BaSrHf2O6 (space group R3), +1.5% shear strain between [0001] and [11-20] / r2SCAN / low-frequency dielectric constant 13.1
BeZn2S3 (space group No. 44), pressure: 9 GPa / r2SCAN+D3(BJ)-ATM / low-frequency dielectric constant 7.5
MgZnCdBeSe4 (space group No. 82) / PBEsol / low-frequency dielectric constant 9.3
CsClF6 (space group R-3) / r2SCAN / low-frequency dielectric constant 8.5
rhombohedral KNbO3 (space group No. 160), [11-20]–[1-100] shear strain: +4.5% / r2SCAN+D3(BJ)-ATM / low-frequency dielectric constant 62.8 [experiment: unstrained KNbO3 (Amm2): static permittivity = 700 (293 K, approximate value)]
K2LaYTe4 (space group P2/m) / r2SCAN+D3(BJ)-ATM / low-frequency dielectric constant 11.7
TaIrSi (space group No. 216) / PBEsol / low-frequency dielectric constant 25.1
YTaN2O (space group No. 26) / r2SCAN / low-frequency dielectric constant 41.4
YSeO3F (space group No. 11) / r2SCAN+D3(BJ)-ATM / low-frequency dielectric constant 7.8
BeCu2Cl4 (space group No. 121), pressure: 16 GPa / PBEsol / low-frequency dielectric constant 5.6
CsH (space group No. 194) / r2SCAN / low-frequency dielectric constant 7.3
RbScF2Cl2 (space group No. 123) / r2SCAN / low-frequency dielectric constant 7.0